Relaxed structures from a DFT study of MoHCp2 adsorbed on Si-terminated Mo5Si3(110)

They can include metastable forms and reference structures, such as a clean host or a free molecule. Learned potentials proposed many of the starting structures, and made any amorphous part.

A slab (C10H11Mo51Si40), relaxed in rev-vdW-DF2 with the first 35 atoms held:
112
Lattice="14.0363 0 0 -6.6495 11.9353 0 0 0 25" pbc="T T F"
Si 1.071 0.597 6
Si 3.213 1.79 6
Si 5.356 2.984 6
Si 7.498 4.177 6
Si 9.64 5.371 6
Si -2.254 6.564 6
Si -0.111 7.758 6
Si 2.031 8.951 6
Si 4.173 10.145 6
Si 6.316 11.339 6
Mo 5.286 0.589 7.01
Mo 10.893 0.604 7.01
Mo 1.141 2.991 7.01
Mo 9.571 2.977 7.01
Mo -0.181 5.364 7.01
Mo 5.425 5.378 7.01
Mo -4.326 7.765 7.01
Mo 4.104 7.751 7.01
Mo -5.648 10.138 7.01
Mo -0.042 10.152 7.01
Si 8.089 0.597 7.129
Si -1.662 2.984 7.129
Si 2.622 5.371 7.129
Si 6.907 7.758 7.129
Si -2.845 10.145 7.129
Mo 2.634 0.311 8.058
Mo -0.491 0.882 8.058
Mo 6.918 2.699 8.058
Mo 3.793 3.269 8.058
Mo -2.833 5.086 8.058
Mo 8.078 5.656 8.058
Mo 1.451 7.473 8.058
Mo -1.674 8.043 8.058
Mo 5.736 9.86 8.058
Mo 2.611 10.43 8.058
Mo 7.037 0.012 9.423
Mo 9.141 1.189 9.425
Si 4.836 1.389 9.375
Si 1.6 2.197 9.355
Mo 11.324 2.394 9.419
Mo -0.612 3.578 9.414
Si 9.135 3.791 9.378
Si 5.868 4.573 9.378
Mo 1.563 4.801 9.425
Mo 3.677 5.974 9.438
Si -0.623 6.183 9.382
Si -3.857 6.965 9.383
Mo 5.852 7.18 9.435
Mo 7.961 8.336 9.431
Si 3.646 8.559 9.404
Si 0.433 9.341 9.365
Mo -3.901 9.556 9.422
Mo -1.786 10.717 9.419
Si 7.923 10.929 9.374
Si 4.688 11.716 9.372
Mo 2.641 0.275 10.702
Mo -0.5 0.912 10.714
Mo 6.942 2.667 10.725
Mo 3.786 3.294 10.734
Mo 8.052 5.68 10.73
Mo -2.811 5.07 10.751
Mo 1.433 7.487 10.77
Mo -1.681 8.057 10.762
Mo 5.756 9.822 10.758
Mo 2.602 10.474 10.766
Mo 5.278 0.597 11.725
Mo 10.91 0.662 11.691
Mo 1.132 2.957 11.673
Mo 9.581 2.976 11.727
Mo -0.18 5.387 11.73
Mo 5.459 5.38 11.733
Mo 9.689 7.762 11.726
Mo -5.638 10.141 11.72
Mo -0.138 10.179 11.665
Si 8.088 0.585 11.838
Si -1.64 3.001 11.819
Si 2.607 5.36 11.822
Mo 4.072 7.74 11.818
Si 6.879 7.751 11.847
Si -2.875 10.133 11.838
Si 1.087 0.599 12.749
Si 3.215 1.759 12.721
Si 6.34 11.399 12.742
Si 5.36 2.983 12.764
Si 7.507 4.165 12.76
Si 9.629 5.379 12.759
Si -2.28 6.567 12.801
Si 1.898 9.099 12.818
Si 4.226 10.175 12.787
Si -0.151 7.805 12.911
H 3.633 7.163 13.647
Mo 1.866 6.619 13.938
H 2.824 3.741 14.25
H 0.119 4.07 14.195
C 2.184 9.891 14.546
C 3.615 10.428 14.635
C 0.834 4.689 14.731
C 2.256 4.5 14.78
H 1.407 10.626 14.8
H 3.694 11.511 14.813
C 2.159 8.613 15.357
C 0.502 5.74 15.639
C 4.272 9.573 15.649
C 2.79 5.412 15.728
H -0.498 6.114 15.845
H 1.244 8.504 15.946
H 3.84 5.512 15.99
C 3.458 8.568 16.043
H 5.298 9.727 15.987
C 1.704 6.145 16.275
H 3.757 7.803 16.759
H 1.774 6.885 17.064

A slab (C10H11Mo51Si40), relaxed in rev-vdW-DF2 with the first 35 atoms held:
112
Lattice="14.0363 0 0 -6.6495 11.9353 0 0 0 25" pbc="T T F"
Si 1.071 0.597 6
Si 3.213 1.79 6
Si 5.356 2.984 6
Si 7.498 4.177 6
Si 9.64 5.371 6
Si -2.254 6.564 6
Si -0.111 7.758 6
Si 2.031 8.951 6
Si 4.173 10.145 6
Si 6.316 11.339 6
Mo 5.286 0.589 7.01
Mo 10.893 0.604 7.01
Mo 1.141 2.991 7.01
Mo 9.571 2.977 7.01
Mo -0.181 5.364 7.01
Mo 5.425 5.378 7.01
Mo -4.326 7.765 7.01
Mo 4.104 7.751 7.01
Mo -5.648 10.138 7.01
Mo -0.042 10.152 7.01
Si 8.089 0.597 7.129
Si -1.662 2.984 7.129
Si 2.622 5.371 7.129
Si 6.907 7.758 7.129
Si -2.845 10.145 7.129
Mo 2.634 0.311 8.058
Mo -0.491 0.882 8.058
Mo 6.918 2.699 8.058
Mo 3.793 3.269 8.058
Mo -2.833 5.086 8.058
Mo 8.078 5.656 8.058
Mo 1.451 7.473 8.058
Mo -1.674 8.043 8.058
Mo 5.736 9.86 8.058
Mo 2.611 10.43 8.058
Mo 7.033 0.004 9.407
Mo 9.157 1.176 9.444
Si 4.841 1.391 9.38
Si 1.579 2.178 9.38
Mo 11.317 2.384 9.437
Mo -0.6 3.569 9.401
Si 9.127 3.771 9.391
Si 5.874 4.574 9.38
Mo 1.573 4.782 9.422
Mo 3.675 5.961 9.423
Si -0.631 6.163 9.379
Si -3.879 6.964 9.38
Mo 5.854 7.174 9.424
Mo 7.959 8.342 9.423
Si 3.661 8.574 9.388
Si 0.418 9.351 9.38
Mo -3.904 9.566 9.425
Mo -1.79 10.726 9.424
Si 7.921 10.949 9.386
Si 4.694 11.728 9.402
Mo 2.645 0.29 10.732
Mo 6.958 2.692 10.733
Mo 3.784 3.295 10.728
Mo 11.189 5.054 10.73
Mo 8.071 5.668 10.73
Mo 1.457 7.445 10.726
Mo -1.691 8.066 10.727
Mo 13.514 0.905 10.772
Mo 5.747 9.849 10.758
Mo 2.604 10.466 10.775
Mo 5.286 0.592 11.733
Si -1.583 3.04 11.743
Mo 1.156 2.992 11.73
Mo -0.18 5.367 11.73
Mo 5.409 5.392 11.733
Mo 4.097 7.698 11.726
Mo -4.334 7.787 11.735
Mo -5.608 10.122 11.725
Mo -0.054 10.139 11.731
Si 8.01 0.561 11.76
Si 2.606 5.36 11.835
Si 6.909 7.759 11.817
Si -2.831 10.154 11.838
Mo 10.866 0.644 11.883
Mo 9.595 2.962 11.871
Si 5.366 2.978 12.747
Si -2.255 6.554 12.744
Si 1.093 0.585 12.775
Si 3.225 1.794 12.763
Si 7.476 4.201 12.771
Si 9.626 5.41 12.768
Si -0.126 7.75 12.764
Si 2.024 8.902 12.762
Si 4.168 10.079 12.752
Si 6.354 11.329 12.778
C 10.387 1.673 13.784
H 9.881 2.746 13.788
H 12.554 2.27 14.296
H 8.615 0.352 14.39
H 5.772 8.344 14.463
C 11.647 1.75 14.608
C 9.596 0.748 14.657
H 3.482 10.319 14.659
H 7.777 10.1 14.929
Mo 4.886 11.234 14.943
C 5.78 9.114 15.234
C 6.839 10.045 15.476
C 11.386 1.37 15.939
C 10.102 0.735 15.978
C 4.776 9.31 16.237
H 3.864 8.728 16.341
C 6.471 10.829 16.603
H 12.05 1.53 16.786
H 9.589 0.348 16.856
H 7.065 11.632 17.032
C 5.203 10.371 17.08
H 4.664 10.763 17.939

A slab (C10H11Mo51Si40), relaxed in rev-vdW-DF2 with the first 35 atoms held:
112
Lattice="14.0363 0 0 -6.6495 11.9353 0 0 0 25" pbc="T T F"
Si 1.071 0.597 6
Si 3.213 1.79 6
Si 5.356 2.984 6
Si 7.498 4.177 6
Si 9.64 5.371 6
Si -2.254 6.564 6
Si -0.111 7.758 6
Si 2.031 8.951 6
Si 4.173 10.145 6
Si 6.316 11.339 6
Mo 5.286 0.589 7.01
Mo 10.893 0.604 7.01
Mo 1.141 2.991 7.01
Mo 9.571 2.977 7.01
Mo -0.181 5.364 7.01
Mo 5.425 5.378 7.01
Mo -4.326 7.765 7.01
Mo 4.104 7.751 7.01
Mo -5.648 10.138 7.01
Mo -0.042 10.152 7.01
Si 8.089 0.597 7.129
Si -1.662 2.984 7.129
Si 2.622 5.371 7.129
Si 6.907 7.758 7.129
Si -2.845 10.145 7.129
Mo 2.634 0.311 8.058
Mo -0.491 0.882 8.058
Mo 6.918 2.699 8.058
Mo 3.793 3.269 8.058
Mo -2.833 5.086 8.058
Mo 8.078 5.656 8.058
Mo 1.451 7.473 8.058
Mo -1.674 8.043 8.058
Mo 5.736 9.86 8.058
Mo 2.611 10.43 8.058
Mo 7.028 0.009 9.42
Mo 9.136 1.182 9.42
Si 4.831 1.398 9.384
Si 1.591 2.192 9.387
Mo 11.31 2.395 9.379
Mo -0.602 3.578 9.423
Si 9.13 3.784 9.376
Si 5.859 4.569 9.366
Mo 3.67 5.966 9.446
Si -0.623 6.165 9.399
Si -3.874 6.964 9.38
Mo 5.854 7.173 9.418
Mo 7.962 8.344 9.419
Si 3.643 8.544 9.377
Si 0.411 9.331 9.386
Mo -3.895 9.559 9.429
Mo -1.791 10.728 9.418
Si -6.089 10.94 9.378
Si 4.694 11.736 9.368
Mo 1.563 4.787 9.483
Mo 2.642 0.297 10.73
Mo -0.479 0.9 10.725
Mo 6.933 2.674 10.717
Mo 3.74 3.281 10.75
Mo -2.789 5.096 10.745
Mo 8.066 5.677 10.729
Mo -1.674 8.046 10.719
Mo 5.737 9.829 10.729
Mo 2.597 10.46 10.694
Mo 1.408 7.432 10.802
Mo 5.289 0.585 11.732
Mo 10.886 0.618 11.699
Si 12.288 2.924 11.69
Mo 9.56 2.99 11.722
Mo 5.476 5.37 11.699
Mo 4.11 7.772 11.734
Mo 9.7 7.778 11.733
Mo 8.389 10.118 11.729
Mo -0.062 10.171 11.733
Si 8.086 0.602 11.836
Mo 1.073 2.966 11.85
Si 6.909 7.75 11.813
Si -2.838 10.144 11.827
Mo -0.188 5.313 11.893
Si 2.703 5.388 11.89
Si 5.352 2.988 12.746
Si 4.161 10.22 12.733
Si 6.312 11.348 12.741
Si 1.094 0.534 12.77
Si 3.221 1.778 12.787
Si 7.505 4.165 12.768
Si 9.648 5.373 12.751
Si -2.273 6.627 12.781
Si 2.005 9.046 12.762
Si -0.127 7.845 12.865
H 0.411 2.964 13.703
C 0.218 4.112 13.779
H -2.033 3.887 13.944
Mo 2.203 6.816 13.999
H 5.118 7.893 14.128
C -1.121 4.376 14.284
H 0.605 7.502 14.442
C 1.136 4.776 14.737
C 4.29 7.512 14.721
H 2.068 4.238 14.931
H 4.768 5.316 14.863
C 4.151 6.16 15.168
H 3.196 9.385 15.333
C 3.299 8.306 15.393
C -1.036 5.092 15.5
C 0.297 5.275 15.806
H -1.889 5.438 16.081
C 3.106 6.138 16.121
C 2.562 7.443 16.249
H 2.769 5.256 16.658
H 0.643 5.748 16.722
H 1.746 7.745 16.9

A slab (C10H11Mo51Si40), relaxed in rev-vdW-DF2 with the first 35 atoms held:
112
Lattice="14.0363 0 0 -6.6495 11.9353 0 0 0 25" pbc="T T F"
Si 1.071 0.597 6
Si 3.213 1.79 6
Si 5.356 2.984 6
Si 7.498 4.177 6
Si 9.64 5.371 6
Si -2.254 6.564 6
Si -0.111 7.758 6
Si 2.031 8.951 6
Si 4.173 10.145 6
Si 6.316 11.339 6
Mo 5.286 0.589 7.01
Mo 10.893 0.604 7.01
Mo 1.141 2.991 7.01
Mo 9.571 2.977 7.01
Mo -0.181 5.364 7.01
Mo 5.425 5.378 7.01
Mo -4.326 7.765 7.01
Mo 4.104 7.751 7.01
Mo -5.648 10.138 7.01
Mo -0.042 10.152 7.01
Si 8.089 0.597 7.129
Si -1.662 2.984 7.129
Si 2.622 5.371 7.129
Si 6.907 7.758 7.129
Si -2.845 10.145 7.129
Mo 2.634 0.311 8.058
Mo -0.491 0.882 8.058
Mo 6.918 2.699 8.058
Mo 3.793 3.269 8.058
Mo -2.833 5.086 8.058
Mo 8.078 5.656 8.058
Mo 1.451 7.473 8.058
Mo -1.674 8.043 8.058
Mo 5.736 9.86 8.058
Mo 2.611 10.43 8.058
Mo 9.149 1.181 9.408
Si 4.844 1.385 9.391
Si 1.588 2.19 9.379
Mo 11.323 2.396 9.424
Mo -0.611 3.575 9.424
Si 9.122 3.777 9.381
Si 5.874 4.574 9.381
Mo 1.569 4.787 9.424
Mo 3.675 5.954 9.423
Si -0.626 6.187 9.387
Si -3.864 6.964 9.38
Mo 5.849 7.177 9.423
Mo 7.962 8.337 9.422
Si 3.635 8.56 9.387
Si 0.411 9.342 9.402
Mo -3.903 9.552 9.4
Mo -1.778 10.726 9.438
Si -6.092 10.941 9.378
Si 4.682 11.729 9.379
Mo 0.384 11.93 9.443
Mo 2.665 0.306 10.729
Mo -0.502 0.909 10.728
Mo 6.902 2.66 10.734
Mo 3.786 3.281 10.73
Mo -2.822 5.064 10.734
Mo 8.061 5.677 10.728
Mo 5.755 9.841 10.725
Mo 1.454 7.457 10.759
Mo -1.677 8.083 10.772
Mo 2.585 10.454 10.776
Mo 10.908 0.603 11.732
Mo 1.122 3.009 11.733
Mo 9.572 2.979 11.733
Mo -0.187 5.319 11.724
Mo 5.419 5.396 11.734
Mo 4.154 7.731 11.725
Mo 9.697 7.753 11.729
Mo -5.649 10.14 11.729
Si -2.935 10.107 11.742
Si 8.161 0.645 11.761
Si 12.358 2.975 11.837
Si 2.62 5.37 11.819
Si 6.924 7.767 11.836
Mo 5.289 0.563 11.87
Mo -0.064 10.196 11.884
Si 1.081 0.593 12.747
Si 7.497 4.166 12.744
Si 3.187 1.822 12.765
Si 5.346 3.014 12.774
Si 9.63 5.364 12.765
Si -2.256 6.54 12.774
Si -0.124 7.72 12.776
Si 2.09 8.921 12.753
Si 4.22 10.122 12.766
Si 6.331 11.346 12.762
H 5.314 0.204 13.788
C -0.691 11.144 13.784
H -2.34 9.615 14.289
H 8.013 0.019 14.396
H 2.805 6.711 14.511
C -1.422 10.112 14.604
H 2.24 9.629 14.661
C 0.511 11.328 14.66
H 0.27 5.834 14.855
Mo 0.724 8.914 14.94
C 2.101 7.074 15.259
C 0.759 6.614 15.435
C -0.963 10.128 15.935
C 0.253 10.886 15.979
C 2.384 8.028 16.291
H 3.337 8.527 16.447
C 0.209 7.306 16.548
H -1.449 9.642 16.779
H -0.804 7.187 16.926
H 0.852 11.113 16.858
C 1.215 8.168 17.086
H 1.104 8.817 17.951
